| compound | space group | system | functional | remark | top zone-centre optical mode [cm^-1] |
|---|---|---|---|---|---|
| MoRuIrO6 | P3m1 | +1% biaxial strain in the (0001) plane, other dimensions held | PET-OMat-S (machine-learned potential) | without LO-TO splitting | 583 |
| LaPtI | P-3m1 | +1.5% biaxial strain in the (0001) plane | HSE06+D3 | without LO-TO splitting | 166 |